DFT results

Cd₂ZnSe₃ (#119); PBEsol; mean atomic volume: 26.1 A^3/atom
NbMoS₄ (#6); LDA (remark: doubtful: it includes the strain energy of another functional's geometry); heat of formation: -1.16 eV atom⁻¹
InGaS2, sheet; WC (remark: doubtful); orientationally averaged effective hole mass (harmonic average): 3.084 mₑ
MgMn4O8 (F-43m); PBE; electronic density of states near the Fermi level (within about 0.4 eV): 0.362 states/eV per atom; spin polarisation of the electronic states near the Fermi level: -88.34 %; highest spin moment of any atom: 2.378 μ_B